First-principles data

With PBEsol+D3(BJ)-ATM, we obtain for Hf3SnSe8 (space group No. 3) a density of states within about 0.4 eV of the Fermi level of 0.225 states/eV per atom.

Calculations on Hf6MoWCo4 (space group No. 139) with BEEF-vdW yield a density of states within about 0.4 eV of the Fermi level of 0.884 states/eV per atom, a shear modulus (Hill average) of 59.00 GPa, a Young's modulus (Hill average) of 157.9 GPa, an elastic constant C11 of 257.1 GPa, an elastic constant C12 of 131.2 GPa and an elastic constant C13 of 105.7 GPa.

With DFT-LDA, we obtain for BeRuTi2 (space group No. 123) a density of states within about 0.4 eV of the Fermi level of 0.504 states/eV per atom.

With DFT (PBEsol), we obtain for Cu4Ag (space group C2/m) a density of states within about 0.4 eV of the Fermi level of 0.297 states/eV per atom and a highest zone-centre vibration of the computed cell of 256.6 cm⁻¹.